At the LAK ΔSCF on r2SCAN geometries level, a Ga atom (with a share of the trapped electrons; neighbours O at 1.86, 1.92 and 1.96 Å; nearest metal Zn at 2.57 Å; 1.54 Å from the defect) at an O vacancy (charge 0; the missing O was bonded to 1 Ga and 2 Zn; nearest metals Ga at 1.5 Å, Zn at 1.6 Å, Zn at 2.0 Å, Zn at 3.5 Å and Zn at 3.6 Å) in amorphous InGaZnO_x (In/Ga/Zn molar ratio 1/1/2) (remark: not checked against measurements; a learned potential made the glass) shows a Ga 2p core-level shift (CLS) from the mean Ga binding energy in the pristine film of -0.23 eV.
According to LAK ΔSCF on r2SCAN geometries, a Ga atom (neighbours O at 1.81, 1.87 and 1.92 Å; H at 1.62 Å; nearest metal Zn at 2.68 Å; 1.62 Å from the defect) at an O vacancy holding one H (charge -1; as H on metal; the missing O was bonded to 1 In, 1 Ga and 2 Zn; nearest metals Zn at 1.7 Å, Zn at 1.8 Å, Ga at 1.8 Å, In at 2.6 Å and Zn at 3.3 Å) in amorphous InGaZnO4 quenched at 270 K/ps (remark: not checked against measurements; a learned potential made the glass; it may ionize in a larger cell; metals trap two of the electrons, and in HSE06 such forms are almost never as stable as charge +1; without the cell's charged background, about 0.2 eV higher per unit of positive charge) has a Ga 2p core-level shift (CLS) from the mean Ga binding energy in the pristine film of -0.24 eV.
At the PBEsol ΔSCF on r2SCAN geometries level, substitutional arsenic on the nitrogen site adjacent to substitutional boron on the gallium site in wurtzite GaN (charge 0, atom: Ga with 3 N at 1.93 to 1.94 Å and 1 As at 2.28 Å, 2.3 Å from the defect) (remark: such values missed their lab check, which had only other elements) shows a Ga 2p core-level binding energy shift from the defect-free crystal of -0.18 eV.
At the HSE06 ΔSCF on r2SCAN geometries level, a Ga atom (neighbours O at 1.92, 1.93, 1.95 and 1.97 Å; H at 1.68 Å; nearest metal Zn at 2.96 Å; 1.68 Å from the defect) at an O vacancy holding one H (charge +1; as H on metal; the missing O was bonded to 1 Ga and 3 Zn; nearest metals Ga at 1.8 Å, Zn at 1.9 Å, Zn at 2.4 Å, Zn at 3.0 Å and Zn at 3.2 Å) in amorphous Ga-Zn-O with Ga:Zn = 1:2 (remark: not checked against measurements; a learned potential made the glass; without the cell's charged background, about 0.2 eV higher per unit of positive charge) shows a Ga 2p core-level shift (CLS) from the mean Ga binding energy in the pristine film of -0.01 eV.
At the LAK ΔSCF on r2SCAN geometries level, a Ga atom (with a share of the trapped electrons; neighbours O at 1.88, 1.98 and 2.01 Å; nearest metal In at 2.75 Å; 2.5 Å from the defect) at interstitial H (charge -1; as a hydroxyl; nearest metals Ga at 2.5 Å, Ga at 2.7 Å, In at 2.8 Å, In at 3.0 Å and Ga at 3.2 Å) in amorphous InGaZnO_x (In/Ga/Zn molar ratio 2/3/1) (remark: not checked against measurements; a learned potential made the glass; it may ionize in a larger cell; metals trap two of the electrons, and in HSE06 such forms are almost never as stable as charge +1; without the cell's charged background, about 0.2 eV higher per unit of positive charge) shows a Ga 2p core-level shift (CLS) from the mean Ga binding energy in the pristine film of -0.72 eV.
According to HSE06 ΔSCF on r2SCAN geometries, substitutional fluorine on the arsenic site in zinc-blende GaAs (charge 0, atom: Ga with 1 F at 2.02 Å and 3 As at 2.41 to 2.49 Å, 2.0 Å from the defect) (remark: such values missed their lab check, which had only other elements; one k-point can split like atoms by about 0.3 eV) has a Ga 2p core-level binding energy shift from the defect-free crystal of 0.56 eV.
According to LAK ΔSCF on r2SCAN geometries, a Ga atom (with a share of the trapped electrons; neighbours O at 1.88, 1.88 and 1.94 Å; nearest metal Ga at 2.46 Å; 1.31 Å from the defect) at an O vacancy holding one H (charge -1; as H on metal; the missing O was bonded to 3 Ga; nearest metals Ga at 1.3 Å, Ga at 1.8 Å, Ga at 2.5 Å, Ga at 3.0 Å and Ga at 3.1 Å) in glassy Ga2O3 (remark: not checked against measurements; a learned potential made the glass; metals trap two of the electrons, and in HSE06 such forms are almost never as stable as charge +1; without the cell's charged background, about 0.2 eV higher per unit of positive charge) has a Ga 2p core-level shift (CLS) from the mean Ga binding energy in the pristine film of -0.11 eV.
According to HSE06 ΔSCF on r2SCAN geometries, a Ga atom (with a share of the trapped electrons; neighbours O at 1.82, 1.85 and 1.89 Å; nearest metal In at 2.89 Å; 1.63 Å from the defect) at an O vacancy (charge 0; the missing O was bonded to 2 In and 1 Ga; nearest metals Ga at 1.6 Å, In at 1.7 Å, In at 2.2 Å, Zn at 3.8 Å and In at 3.9 Å) in amorphous InGaZnO_x (In/Ga/Zn molar ratio 2/1/1) (remark: not checked against measurements; a learned potential made the glass) has a Ga 2p core-level shift (CLS) from the mean Ga binding energy in the pristine film of 0.00 eV.
According to r2SCAN ΔSCF, a Ga atom (neighbours O at 1.86, 1.87 and 1.89 Å; H at 1.64 Å; nearest metal Ga at 3.22 Å; 1.64 Å from the defect) at an O vacancy holding two H (charge +2; as one H on metal and a hydroxyl; the missing O was bonded to 1 In and 3 Ga; nearest metals Ga at 1.9 Å, Ga at 2.2 Å, Ga at 2.3 Å, In at 2.5 Å and Ga at 3.6 Å) in amorphous In-Ga-O with In:Ga = 1:5 (remark: not checked against measurements; a learned potential made the glass; without the cell's charged background, about 0.2 eV higher per unit of positive charge) has a Ga 2p core-level shift (CLS) from the mean Ga binding energy in the pristine film of 0.49 eV.
According to PBEsol ΔSCF on HSE06 geometries, a Ga atom (bonded to 4 O at 1.79 to 1.95 Å; 6.1 Å from the defect's centre; 1.1 Å into the amorphous In3GaZn2O8 from the interface) at an O vacancy with added H (charge +3; 0.3 Å into the amorphous HfO2 from the interface) in a stack of amorphous HfO2 on amorphous In3GaZn2O8 (remark: atoms' shifts narrowly missed their lab check; one small model of the interface; includes a wider rearrangement of the stack; atoms move off their sites; the passivant doesn't stay bonded at the defect) has a defect-induced shift in the Ga 2p binding energy of the same atom of 0.46 eV, a Ga 2p initial-state shift referenced to the same atom without the defect of 0.52 eV and a final-state component of the Ga 2p CLS vs. the same atom in the defect-free cell of -0.06 eV.
At the r2SCAN ΔSCF on HSE06 geometries level, a Ga atom (bonded to 1 H at 1.84 Å and 4 N at 1.98 to 2.04 Å; bonded to the added H; 4.2 Å into the Al0.25Ga0.75N from the interface at the Ga face (0001) of GaN) (the higher in binding energy of 2 such) at interstitial H (charge -1; 4.8 Å into the Al0.25Ga0.75N from the interface at the Ga face (0001) of GaN) in a stack of fully strained Al0.25Ga0.75N epilayer on GaN(0001) (remark: atoms' shifts narrowly missed their lab check; one small model of the interface; the alloy is an ordered stand-in) shows a defect-induced shift in the Ga 2p binding energy of the same atom of -0.70 eV.
According to LAK ΔSCF on r2SCAN geometries, a Ga atom (neighbours O at 1.82, 1.83, 1.91 and 1.94 Å; nearest metal Zn at 3.16 Å) in amorphous In-Ga-Zn oxide (In:Ga:Zn = 1:2:1) (defect-free, quenched sample 4) (remark: not checked against measurements; a learned potential made the glass) has a Ga 2p core-level shift (CLS) from the mean Ga binding energy in the pristine film of 0.33 eV.
According to HSE06 ΔSCF, a Ga atom (bonded to 3 N at 1.94 Å; 2.0 Å from the defect's centre; 6.0 Å into the Al0.25Ga0.75N from the interface at the Ga face (0001) of Al0.25Ga0.75N) at an N vacancy (charge +1; 6.1 Å into the Al0.25Ga0.75N from the interface at the N face (000-1) of Al0.25Ga0.75N) in a stack of Al2O3 on Al0.25Ga0.75N(0001) (remark: atoms' shifts narrowly missed their lab check; one small model of the interface; the glass has partly ordered) has a Ga 2p binding energy shift referenced to the average in the interior of defect-free Al0.25Ga0.75N of 0.65 eV.
According to r2SCAN ΔSCF, the nearest metal to an H on metal at an O vacancy holding two H (charge 0) in amorphous In-Ga-Zn oxide (In:Ga:Zn = 1:4:1) (remark: not checked against measurements; a learned potential made the glass) has an avg. ΔBE(Ga 2p) (4 Ga sites, vs. mean Ga BE of the defect-free film) of -0.19 eV, a lower end of the range of Ga 2p binding-energy shifts ΔE_b at 4 Ga sites (zero at the Ga mean of the film without defects) of -0.53 eV, a highest Ga 2p core-level shift among 4 Ga sites, relative to the mean Ga 2p binding energy of the defect-free film of -0.01 eV and a 1σ scatter in ΔE_B(Ga 2p) over 4 sites where the atom is Ga of 0.23 eV.
At the r2SCAN ΔSCF level, a Ga atom (neighbours O at 1.83, 1.83, 1.85 and 1.89 Å; nearest metal Ga at 3.06 Å; 2.13 Å from the defect) at an O vacancy (charge +2; the missing O was bonded to 3 In and 1 Ga; nearest metals In at 2.1 Å, Ga at 2.1 Å, In at 2.4 Å, In at 2.7 Å and Ga at 3.1 Å) in amorphous In-Ga-O with In:Ga = 2:1 (remark: not checked against measurements; a learned potential made the glass; without the cell's charged background, about 0.2 eV higher per unit of positive charge) shows a Ga 2p core-level shift (CLS) from the mean Ga binding energy in the pristine film of 0.52 eV.
At the LAK ΔSCF on r2SCAN geometries level, a Ga atom (neighbours O at 1.83, 1.86, 1.86 and 1.86 Å; nearest metal Zn at 2.87 Å; 2.44 Å from the defect) at interstitial H (charge +1; as a hydroxyl; nearest metals Ga at 2.4 Å, In at 2.5 Å, Zn at 2.8 Å, Ga at 2.9 Å and In at 3.4 Å) in amorphous InGaZnO_x (In/Ga/Zn molar ratio 2/2/1) (remark: not checked against measurements; a learned potential made the glass; without the cell's charged background, about 0.2 eV higher per unit of positive charge) shows a Ga 2p core-level shift (CLS) from the mean Ga binding energy in the pristine film of 0.71 eV.